crystal & space group & theory & remark & result \\
\hline
Ag1 Au10 Sb2 Zn1 & I4/mmm & LDA & doubtful: it includes the strain energy of another functional's geometry & E$_f$ 0.1 eV per atom \\
Bi1 Ga1 Se3 & P2$_1$/m & SOGGA & - & computed E$_{gap}$ 0.4 eV \\